Calculated properties

We ran r2SCAN ΔSCF on r2SCAN+rVV10 geometries on a surface Al atom (bonded to 9 Al, and to N of the adsorbate; 0.2 Å above the adsorbate-free surface's top heavy atom; one of 2 alike) beside the adsorbed product of the step N2H4 → NH2* + NH2* (N2H4 dissociates at its N-N bond) on Al(111) (clean surface) (surface concentration Γ = 0.91 nm⁻²) (remark: its lab check passed, but had no case like this; the product may have lower forms) and found that its BE(Al 2p3/2) relative to the Fermi edge with single-line experimental calibration is 73.06 eV, its Al 2p3/2 binding energy shift relative to the substrate peak is 0.41 eV, its initial-state Al 2p3/2 chemical shift referenced to the substrate signal is 0.38 eV and its final-state (screening) contribution to the Al 2p3/2 binding energy shift from the substrate line is 0.03 eV. When a surface Al atom (bonded to 5 O, and to S of the adsorbate; level with the adsorbate-free surface's top heavy atom) beside reacted H2S (split into SH (on Al) and H (on O)) on bare α-Al2O3 (1-102) substrate (surface concentration Γ = 0.82 nm⁻²) is calculated with PBEsol ΔSCF on r2SCAN+rVV10 geometries (remark: its lab check passed, but had no case like this; its calibration, in a metal, may not carry over; other products may be lower), the BE(Al 2p3/2) relative to E_vac of the surface prior to adsorption (single-line experimental calibration) is 78.80 eV. We ran PBEsol ΔSCF on r2SCAN+rVV10 geometries on an Al atom (in CH3AlCl; bonded to C and Cl, and to 3 O of the surface) of the adsorbed product of the step O-H* + AlMe2Cl → O-AlMeCl* + CH4 on hydroxylated monoclinic HfO2(001), with 7.6 bridging OH per nm² (coverage 0.95 per nm²) (remark: its lab check passed, but had no case like this; its calibration, in a metal, may not carry over; the product may have lower forms) and found that its BE(Al 2p3/2) relative to E_vac of the surface prior to adsorption (single-line experimental calibration) is 78.41 eV. When a surface Al atom (bonded to 3 N, and to Cl of the adsorbate; 1.7 Å below the adsorbate-free surface's top heavy atom; one of 3 alike) beside intact adsorbed SiCl4 on AlN(0001) with 3/4 ML of F (1 ML = one per top-layer Al atom) (surface concentration Γ = 1.00 nm⁻²) is calculated with r2SCAN ΔSCF on r2SCAN+rVV10 geometries (remark: its lab check passed, but had no case like this; the slab has an unscreened polarization field; the slab's own field lowers the top's lines by roughly 0.55 eV against the substrate's; its calibration, in a metal, may not carry over; at best metastable, as a reacted form is lower; a bond of the surface opens), the BE(Al 2p3/2) relative to E_vac of the surface prior to adsorption (single-line experimental calibration) is 80.55 eV. We ran PBEsol ΔSCF on r2SCAN+rVV10 geometries on an Al atom (bonded to C, and to 3 Cu of the surface) of intact adsorbed AlMe on bare Cu(111) (coverage 1.14 per nm²) (remark: its lab check passed, but had no case like this; its calibration, in a metal, may not carry over) and found that its BE(Al 2p3/2) relative to the Fermi edge with single-line experimental calibration is 72.84 eV.